DFT results

crystal  case  method  remark  result
pseudomorphic W on bare WC(0001), ending in W  3 monolayers  r²SCAN+rVV10  -  Φ 4.71 eV; nearest-neighbor distance from the first layer to substrate W 2.71 angstrom; Bader charge per atom in the first layer -0.04 e; layer-resolved Hirshfeld spin moment per atom of the top layer, absolute value 0.00 Bohr magnetons; E<sub>d</sub> − E<sub>F</sub> of the surface layer 0.03 eV
an adlayer of CO on Si-terminated hexagonal MoSi2(10-11)  1.07 nm² cell  rev-vdW-DF2  the surface itself rearranges  electron work function at a surface coverage of 11.2 nm⁻² 6.27 eV; adsorbate Bader charge, averaged over the adlayer, at 11.2 adsorbates/nm² -0.68 e